a single Cr adatom at an A step (with a square microfacet) of Ir(111) was studied in r²SCAN+rVV10 (remark: this method missed its lab check on metal adatoms), where its atomic adsorption energy at the ascending step edge, relative to the free atom (negative if bound) equals -4.715 eV. the gas-phase protolysis SiBr(NH2)3 + NH3 → Si(NH2)4 + HBr was studied in PBE0-D3(BJ)//ωB97X-D3(BJ), where its ΔH of reaction at 298 K equals 39.6 kJ mol⁻¹. One impact of a neutral 25 eV Br atom on clean β-Si3N4 (0001) surface after reconstruction (incident at 90° to the surface plane, undeflected path 1.78 Å from N and 0.46 Å from Si, respectively 0.8 and 1.9 Å beneath the highest host atom, depth positive below that atom, target temperature 0 K) was studied in r²SCAN molecular dynamics (remark: one trajectory, not a mean), where its projectile depth position (t = 54.4 fs) equals 0.82 Å, its projectile depth position (t = 95.7 fs) equals 0.65 Å, its projectile depth position (t = 193.9 fs) equals -1.73 Å, its projectile depth position (t = 309.4 fs) equals -3.02 Å, its projectile depth position (t = 443.6 fs) equals -2.84 Å and its projectile depth position (t = 575.5 fs) equals -0.66 Å. gaseous BCl(OH2) (name: aquachloroboron) was studied in binary-encounter-Bethe (BEB) theory on G0W0 levels//ωB97X-D3(BJ) (remark: not checked against measurements), where its electron energy E_max at peak ionization cross section equals 76 eV. Within harmonic transition-state theory on optB88-vdW//rev-vdW-DF2, the reaction Hf(N(CH3)2)2(NH3)(Cp)* → Hf(HN(CH3)2)(N(CH3)2)(NH2)(Cp)* on Hf/N-terminated HfN(100) (remark: the same calculation in rev-vdW-DF2 missed its lab check on barriers; a much lower path may exist; further bonds break past the saddle) is found to have a log10 k_fwd (s⁻¹) at 200 °C of 0.3, a log10 k_fwd (s⁻¹) at 300 °C of 2.5, a log10 k_fwd (s⁻¹) at 400 °C of 4.1 and a log10 kr (s⁻¹) for the reverse reaction at 300 °C of -3.3. Within DD-PBE0 on HSE06 geometries, S on O's site next to interstitial O in α-quartz SiO2 [P3221] (charge -1, spin 1/2, about C1 symmetry, nucleus: S with 1 Si at 2.09 Å and 1 O at 2.40 Å, part of the defect and with the most spin) (remark: this charge is never the stable one) is found to have a ³³S nuclear quadrupole coupling constant of -39.0 MHz and an integrated spin magnetization in the atom's Voronoi volume of 0.767 electrons. Within rev-vdW-DF2//r²SCAN+rVV10, the reaction AlMe2(OiPr) → AlMe(OiPr)* + Me* (dissociative adsorption) on m-HfO2(-111) surface, adsorbate-free (1.31 nm² supercell) (remark: r2SCAN+rVV10 missed its lab check on barriers; a lower path may exist) is found to have an E(TS) − E(adsorbed reactants) of 0.62 eV, a barrier height measured from the separated reactants of -2.43 eV and a ΔE‡_rev of 0.24 eV. A pair of substitutional Mn and S atoms on the Cu sublattice of Cu [#225] (supercell of 108 sites, pair distance 3.60 Å, ideal sites 3.57 Å apart, 4 shared host neighbours) was studied in r2SCAN meta-GGA, where its minimum S-Cu distance equals 2.56 Å and its off-center displacement of S equals 0.00 Å. Within HSE06 hybrid DFT, V_O near the SiO2/GaN(1-100) interface (4.5 Å deep in amorphous SiO2 from interface 1, site coordinated to 2 Si, EF = 0 measured from the GaN VBM, molecular O2 reference) (remark: one site in one model; not checked against measurements) is found to have a formation energy of the defect with charge q = +1 of 4.99 eV and a formation energy of the defect with charge q = 0 of 5.36 eV. the reaction Ru(C6H6)(tmm)* → Ru(CH2C(CH)CH2)(C6H6)* + H* on Ru(0001) precovered with 10.1 H per nm² (1.59 nm² cell, tmm: trimethylenemethane) was studied in harmonic transition-state theory on RPBE//rev-vdW-DF2 (remark: the search may have missed a lower arrangement of the layer; may be too fast, as any rise to the separated fragments isn't counted; the reactant is unbound in this method, so this means little), where its log10 k_fwd (s⁻¹) at 200 °C equals 10.7, its log10 k_fwd (s⁻¹) at 300 °C equals 11.1 and its log10 k_fwd (s⁻¹) at 400 °C equals 11.3. the reaction cyclo[CCCCHCHCH]* → CCHCHCHCC* on Rh(100) was studied in rev-vdW-DF2 (remark: this method missed its lab check), where its transition-state energy relative to the adsorbed reactant equals 0.72 eV. Li on Al's site in α-Al2O3 [R-3c] (net spin 2 μB at charge +2 and 1 μB at charge +1) was studied in r2SCAN meta-GGA (remark: the spin is unsure; one charge would lose its carrier to a band; such values missed their lab check), where its effective phonon frequency ħΩ for charge state +2 in the +2/+1 configuration coordinate diagram equals 42 meV, its relaxation energy in charge state +1, from the equilibrium geometry of charge state +2 equals 0.69 eV, its HR factor, q = +1, starting at the q = +2 geometry equals 7.9, its effective phonon frequency ħΩ for charge state +1 in the +2/+1 configuration coordinate diagram equals 70 meV and its luminescence band width at 0 K for capture of an electron by the defect with charge +2 equals 0.58 eV. Within r²SCAN+rVV10//rev-vdW-DF2, the reaction SiH3N(CH3)2* → N(CH3)2* + SiH3* on Si-terminated NbSi2(10-12) precovered with 16.9 Nb per nm² (1.53 nm² cell) (remark: the same calculation in rev-vdW-DF2 missed its lab check on clean surfaces' barriers; the surface itself rearranges; the layer rearranges into a lower form than its reference; an adsorbed state may be short-lived; it may split as it lands; counts from the reactant's rearranged layer; the layer is metastable; only an estimate, as no saddle converged) is found to have a transition-state energy relative to the adsorbed reactant of 0.16 eV. Within r2SCAN meta-GGA, Mo at the coincidence-site-lattice interface Ir(111)/bcc Ta(110) (1 solute per 0.77 nm², 6:5 surface unit cell match, twist angle 19.5°, Ta strain 0.8% and -1.3%) (remark: not checked against measurements; an idealized interface, with no sites tried inside the Ta) is found to have an energy change on moving the solute from a substitutional site in bulk Ir to the most stable segregation site of 0.14 eV. Within CCSD(T)//ωB97X-D3(BJ), the gas-phase dissociative ionization e⁻ + GaMe(OtBu) → Ga(OtBu)⁺ + CH3 + 2 e⁻ (remark: not checked against measurements) is found to have a thermodynamic threshold energy at 0 K of 9.75 eV. a freestanding ZrO2 membrane with (-111) faces and 6 cation layers, derived from the monoclinic P21/c polymorph (unpassivated, 1 Y on Zr sites plus 1 interstitial H per 44 Å² surface cell, dopants in the subsurface cation layer) was studied in r²SCAN+rVV10 (remark: not checked against measurements), where its average effective coordination number of Y equals 6.8, its average length of the bonds formed by yttrium equals 2.259 Å, its ⟨q_Bader⟩ of Y equals 2.24 e, its shortest interatomic distance between Y and H equals 2.69 Å and its bond-vector change averaged over bonds far from the dopants equals 0.02 Å. tetragonal (P42/nmc) HfO2 co-doped with 6.25 at.% Sr and 12.5 at.% Ta (cation basis) (relaxed lattice parameters and positions (zero stress), one Hf26Ta4Sr2O64 SQS, no configurational averaging) was studied in r²SCAN+rVV10 (remark: the tetragonal cell is distorted, and is tetragonal only on average), where its mass per unit volume equals 10.204 g/cm^3 and its effective polar phonon frequency equals 267 cm-1. Within r²SCAN with HSE06 band edges, K on Ga's site in CuAu-ordered GaAlAs2 [P-4m2] (an ordered alloy) is found to have a zero-phonon line for hole capture in charge state -2 of 1.03 eV. Within r²SCAN+rVV10, the ligand transfer F* + AlCl(CH3)2 → Cl* + AlF(CH3)2, which hands Cl to a top Sc atom (originally bonded to 5 F; already with 2 Cl in place of as many F) on ScF3(100) at its fivefold site (1.62 nm² cell) (remark: other bonds change too) is found to have a ZPE correction to the activation energy from the adsorbed state of -0.04 eV, a zero-point energy correction to the transition-state energy, relative to the separated reactants of 0.04 eV and a ΔE_ZPE for the reaction, from isolated reactants to isolated products of 0.00 eV. Within TASK on r²SCAN geometries, anatase TiO2 (I41/amd) with Ta on 6.25% of the Ti sites (1.8×10²¹ cm⁻³) (periodic array of neutral dopants, at the undoped r2SCAN lattice, no spin-orbit coupling) (remark: not checked against measurements) is found to have a Fermi level position above the CBM of 0.442 eV. Within HSE06 hybrid DFT, the O vacancy in Mo(110)/m-HfO2(010)/Mo(110) (interface 1, m-HfO2 side, 9.2 Å from the electrode's surface plane, site bonded to 4 Hf, 9.4×10¹³ /cm²) (remark: one site in one model; not checked against measurements) is found to have an E_f(EF,electrode) relative to molecular O2 of 6.47 eV, an energy cost of moving oxygen from this site to an interstitial site deep in the electrode (negative when favourable) of 5.99 eV and an E(O moved to nearer interface) − E(O at this site) of 2.05 eV. La,Cl-codoped polar orthorhombic ZrO2 (Pca2₁) with La on 6.25% of cation sites and Cl on 3.12% of anion sites (no applied stress, random alloy modelled by one Zr30La2O62Cl2 SQS, single-domain, axis convention: 1 the longest axis, 3 parallel to P on the fluorite-referenced branch) was studied in HSE06 hybrid DFT (remark: not checked against measurements), where its elastic stiffness constant C44 equals 80 GPa, its elastic stiffness constant C55 equals 73 GPa and its elastic stiffness constant C66 equals 103 GPa. The band of the antisymmetric N-C stretch of CH3 bonded to N (mixed with the rock of CH3 bonded to N; one mode per cell) at the reacting site after the step SiMe3(NMe2) → SiMe3* + NMe2* on Mo(110) (clean) (cell area 1.1 nm²) was studied in rev-vdW-DF2 (remark: not checked against measurements; the product may have lower forms), where its per-cell infrared absorption intensity for light polarized normal to the surface equals 0.0 km/mol. Within DD-PBE0, interstitial H in amorphous In2O3 (in cells of 150 atoms) (150-atom cell, configuration 6) (remark: a learned potential made the glass; not checked against measurements) is found to have a depth of the (+1/-1) level below the conduction band edge with each charge state at its most stable site and only the hydride counted at -1 of -1.12 eV and a depth of the thermodynamic transition level ε(+1/-1) below the CBM, using the most stable site for each charge of -0.72 eV.